Within r²SCAN, ZrAuCl6 (P-1) is found to have a mean density of states in a window of roughly ±0.2 eV centred on E_F of 0.565 states/eV per atom. Within HSE06, AlPTeSe3 (P1) is found to have a calculated electronic band gap of 1.7 eV. Within PBEsol, BaMo2O4 (Cmcm) is found to have a polycrystalline shear wave velocity of 3.695 km/s and a Θ_D (elastic) of 532.7 K. Ba2SrLu4O9 (R3) was studied in r²SCAN+D3(BJ), where its ε_∞ (isotropic average) equals 3.936, its zero-frequency electronic refractive index (directional average) equals 1.984 and its Δn (n_e − n_o) equals 0.023.